Simulation summary

Crystal & Case & Method & Remark & Core-level Be 1s binding-energy shift (relative to the perfect crystal) [eV] & Initial-state part of the Be 1s shift (relative to the perfect crystal) [eV] & Final-state (screening) part of the Be 1s shift (relative to the perfect crystal) [eV] \\
\hline
wurtzite beryllium oxide & oxygen vacancy, charge -2, atom: Be with 3 O at 1.60 to 1.71 Å and 3 Be at 2.11 to 2.23 Å, 2.1 Å from the defect & r2SCAN ΔSCF & such values missed their lab check, which had only other elements & -3.29 & -2.59 & -0.70 \\